monoclinic HfO2 (P21/c), N on O's site next to Sn on Hf's site, charge +1, on the O site with 3 Hf at 2.04 to 2.14 Å, atom: Sn with 6 O at 2.05 to 2.53 Å and 1 N at 2.11 Å, part of the defect by PBEsol ΔSCF on r2SCAN geometries (remark: such values missed their lab check, which had only other elements) => Sn 3d core-level shift with respect to Sn_Hf in the 0 charge state -0.11 eV
monoclinic Ga₂O₃, Sn-Zn pair (Sn_Ga–Zn_Ga), charge 0, on the Ga site with 6 O at 1.94 to 2.07 Å, atom: Sn with 6 O at 1.99 to 2.12 Å, part of the defect by r2SCAN ΔSCF (remark: such values missed their lab check, which had only other elements) => Sn 3d core-level shift with respect to Sn_Ga in the +1 charge state -0.49 eV, initial-state term of ΔEB(Sn 3d) (reference: Sn on the Ga site, defect charge +1) -0.50 eV, final-state contribution to the Sn 3d core-level shift relative to Sn on the Ga site in charge state +1 0.01 eV
wurtzite GaN (P63mc), Sc on Ga's site next to Sn on Ga's site, charge +1, atom: Sn with 4 N at 2.03 to 2.05 Å, part of the defect by HSE06 ΔSCF on r2SCAN geometries (remark: such values missed their lab check, which had only other elements) => Sn 3d core-level shift with respect to Sn_Ga in the +1 charge state -0.03 eV
Ge, As-Sn pair (As_Ge–Sn_Ge), at the measured lattice, charge +1, atom: Sn with 3 Ge at 2.58 to 2.59 Å and 1 As at 2.63 Å, part of the defect by r2SCAN ΔSCF (remark: such values missed their lab check, which had only other elements; one k-point can split like atoms by about 0.3 eV) => Sn 3d core-level shift with respect to Sn_Ge in the 0 charge state 0.53 eV, initial-state term of ΔEB(Sn 3d) (reference: Sn on the Ge site, defect charge 0) 0.52 eV, final-state contribution to the Sn 3d core-level shift relative to Sn on the Ge site in charge state 0 0.01 eV